When the (010) surface plane of Zr₅Pd₅Cu₂Au₈ in No. 13 is calculated with DFT-r2SCAN (remark: on (010), nearest to Cu), the E_FS(H₂ dissociation, adjacent fragments, r²SCAN) is -0.67 eV.

We ran DFT-r2SCAN on the (116) surface of CaPdAs in I41md (remark: on the Pd side of (116), next to Ca and Pd) and found that its E_FS(H₂ dissociation, adjacent fragments, r²SCAN) is -0.45 eV.

We ran DFT-r2SCAN on the (001) surface plane of Mn₂Cr₅SbO₁₂ in No. 2 (remark: on (001), next to Mn and O) and found that its E_FS(H₂ dissociation, adjacent fragments, r²SCAN) is -0.18 eV.

We ran DFT-r2SCAN on the (001) surface of BaTiN2 in Pbca (remark: on (001), next to N and Ti) and found that its E_FS(H₂ dissociation, adjacent fragments, r²SCAN) is -1.91 eV.